Within PBEsol (partly with r2SCAN force constants) + T-matrix and Boltzmann transport, Li on Ga's site in zinc-blende GaAs in F-43m (charge -2, no free-carrier scattering, 1e20 defects/cm³) (remark: the same calculation in r2SCAN missed its lab check on dopants that give free carriers; the defect's scattering is probably a little low; the change in the bonds probably reaches beyond the atoms calculated; from a small supercell, whose images affect the defect strongly) is found to have a lattice thermal conductivity at 200 K of 27.0 W/(m K), a lattice thermal conductivity at 400 K of 15.6 W/(m K) and a lattice thermal conductivity at 600 K of 11.0 W/(m K). the second transition state in the aqueous cleavage of the Si-O bond of Si(OSiH3)2(CH3)-OSiH3 (a cluster model of a low-k organosilicate) by NH2OH (by its O) (3 further explicit waters, etchant at 1 mol/L, associative path; at this point: Si-O breaks and H transfer) was studied in ωB97M-V/SMD//B3LYP-D4, where its Si-O Wiberg bond order (bond to the leaving group) equals 0.17, its intrinsic atomic orbital charge on the central Si equals 1.78 e and its intrinsic atomic orbital charge on the leaving O equals -1.02 e. Within LDA, Lu-substituted polar orthorhombic HfO$_2$ with Lu on 12.5% of cation sites and 3.12% of the O sites vacant to compensate it (unstressed, one Hf$_{28}$Lu$_4$O$_{62}$ SQS, uniform polarization inversion, SA-type oxygen displacement across the cation planes, Pbcm structure on the path) (remark: the same calculation in r2SCAN+rVV10 missed its lab check; real films switch at far lower fields) is found to have an intrinsic coercive field from the path's steepest slope (forward) of 21.3 MV/cm and an intrinsic coercive field from the path's steepest slope (backward) of 26.6 MV/cm. an unsupported 5-cation-layer Hf$_{0.5}$Zr$_{0.5}$O$_2$ ($\bar{1}$11) slab cleaved from the monoclinic P21/c phase (cations ordered in alternating Hf and Zr planes, 1 HCl per surface, in-plane cell area 44 Å²) was studied in r2SCAN+rVV10 (remark: not checked against measurements; sensitive to the arrangement of H; the k-mesh can miss a band edge), where its ionisation energy (mean of both faces) equals 7.23 eV, its electron affinity (mean of both faces) equals 3.03 eV and its computed band gap (counting any surface states) equals 4.20 eV. Within optB88-vdW//r2SCAN+rVV10, the reaction [C4H7O2]* + Mo(CO)6 → [C4H7O2]Mo(CO)5* + CO at a full inhibitor layer of butanoic acid (bound by nPrCOOH + NH2* → C4H7O2* + NH3; 4.3 per nm²), less one molecule per cell, on amorphous Si$_3$N$_4$ with 4.3×10¹⁴ cm⁻² NH$_2$ and 4.3×10¹⁴ cm⁻² NH (supercell area of 1.16 nm²) (remark: not checked against measurements; its edge-sharing tetrahedra may be unusually reactive; one patch of a glass that a learned potential made; the slab has a lower form) is found to have a transition-state energy (relative to the separated reactants) of 0.51 eV, an activation barrier (from the adsorbed state) of 1.33 eV, a reaction energy (from the separated reactants to the adsorbed products) of 0.17 eV and a reaction energy (from the separated reactants to the separated products) of 0.34 eV. polar orthorhombic HfO$_2$ with Ce substituting for 12.5% of the cations (single-domain (111) epitaxial film at 0% in-plane biaxial strain, single Hf$_{28}$Ce$_4$O$_{64}$ SQS, 1 ∥ long axis, 3 ∥ polarization defined relative to the fluorite phase) was studied in LDA (remark: not checked against measurements), where its elastic constant C11 equals 395 GPa, its elastic constant C22 equals 402 GPa, its elastic constant C33 equals 393 GPa, its elastic constant C23 equals 147 GPa, its elastic constant C13 equals 139 GPa and its elastic constant C12 equals 165 GPa. Within DD-PBE0 on HSE06 geometries, a Cl–vacancy defect pair (Cl$_{C}$–V$_{Si}$) in 4H-silicon carbide (4H polytype, charge +1, spin 1, on the hexagonal site of Si and the quasi-cubic site of C, about Cs symmetry, nucleus: Si with 4 C at 1.83 to 1.91 Å, 3.18 Å from the atom with the most spin, mean of 2 alike) is found to have a net spin on the atom (in its Voronoi cell) of 0.005 electrons. The reaction O-H* + Hf(NMe2)4 → O-Hf(NMe2)3* + HNMe2 (Hf(NMe2)4 = tetrakis(dimethylamido)hafnium) at a full inhibitor layer of acetic acid (bound by AcOH + OH* → C2H3O2* + H2O; 3.9 per nm²), less one molecule per cell, on OH-terminated amorphous Ta$_2$O$_5$ (4.7 OH nm⁻²) (supercell area of 1.27 nm²) was studied in rev-vdW-DF2//r2SCAN+rVV10 (remark: not checked against measurements; one patch of a glass that a learned potential made; the separated products may be too high; the slab has a lower form), where its reaction energy (from the separated reactants to the separated products) equals -1.46 eV. Within HSE06 on r2SCAN geometries, an O atom (bonded to 2 In and 1 Ga at 1.83 to 2.30 Å) in amorphous indium gallium oxide with an atomic In:Ga ratio of 2:1 (quenched structure 1, no defects) (remark: such values missed their lab check; a learned potential made the glass) is found to have a quadrupole coupling C_Q of ¹⁷O of 5.46 MHz. the reaction Al(C2H5)* + H* → Al* + C2H6* on Al-terminated θ-CuAl2(001) was studied in RPBE//rev-vdW-DF2 (remark: this method puts whole depositions too far uphill), where its reaction energy (each species adsorbed separately) equals -0.58 eV. Within PBEsol + non-self-consistent spin-orbit coupling on rescaled r2SCAN geometries, a free-standing 0.48 nm thick (111) film of Nb in Im-3m (5 atomic layers, 300 K, current along [10-1]) (remark: not checked against measurements) is found to have a ballistic conductance per width of 4.06 G₀/nm, a ballistic conductance per cross-sectional area of 0.664 ×10¹⁵ S/m², a ratio to the bulk's ballistic conductance per area of 0.347 and a ratio to the bulk's conductivity (at the same constant relaxation time) of 0.196. Within LAK on r2SCAN geometries, an In atom (bonded to 5 O; to 6 O without the defect; 2.64 Å from the defect) at an O vacancy (charge 0; the missing O was bonded to 3 In; nearest metals In at 1.5 Å, In at 1.9 Å, In at 2.6 Å, In at 3.0 Å and In at 3.5 Å) in a-InGaZnO (In:Ga:Zn = 10:1:1) (remark: such values missed their lab check, which had only other elements; a learned potential made the glass) is found to have a quadrupole coupling C_Q of ¹¹⁵In of 249 MHz. Within transition-state theory on HSE06-D3(BJ)//r2SCAN+rVV10, the reaction [C2H3O2]* + AlMe3 → Me* + [C2H3O2]AlMe2 (AlMe3 = trimethylaluminium) at a full inhibitor layer of acetic acid (bound by AcOH + OH* → C2H3O2* + H2O; 3.4 per nm²) on OH-terminated amorphous SiO$_2$ (4.1 OH nm⁻²) (A = 1.45 nm², P = 10 Pa) (remark: not checked against measurements; from a constrained structure, not a true saddle; one patch of a glass that a learned potential made; the slab has a lower form; with estimated vibrations) is found to have a log10 of the net rate per site in s⁻¹, ignoring competing reactions (150 °C) of -2.4, a log10 of the net rate per site in s⁻¹, ignoring competing reactions (250 °C) of -2.2 and a log10 of the net rate per site in s⁻¹, ignoring competing reactions (350 °C) of -2.1. the gas-phase dissociative ionization e⁻ + Fe(CO)3(CNMe) → Fe(CO)2(CNMe)⁺ + CO + 2 e⁻ (CNMe: methyl isocyanide) was studied in ωB97M-V//ωB97X-D3(BJ) (remark: not checked against measurements; far from the other functionals; a ground state's spin is unsure), where its thermochemical threshold energy at 0 K equals 7.01 eV. atomic C adlayer on Co(0001) (A = 0.85 nm²) was studied in r2SCAN+rVV10//rev-vdW-DF2 (remark: not checked against measurements; lies above a mixture of thinner and denser layers in rev-vdW-DF2; its magnetic state may differ from rev-vdW-DF2's), where its mean formation energy per adsorbate (4.7 per nm², against CH4(g) and H2(g)) equals 2.53 eV. Be-substituted polar orthorhombic Hf$_{0.5}$Zr$_{0.5}$O$_2$ with Be on 3.12% of cation sites and 1.56% of the O sites vacant to compensate it (single-domain (111) epitaxial film at 0% in-plane biaxial strain, single Zr$_{16}$Hf$_{15}$BeO$_{63}$ SQS, 1 ∥ long axis, 3 ∥ polarization defined relative to the fluorite phase) was studied in r2SCAN+rVV10, where its clamped-ion piezoelectric constant e33 equals 0.58 C/m², its internal-strain part of the piezoelectric constant e33 equals -1.98 C/m² and its clamped-ion elastic constant C33 equals 430 GPa.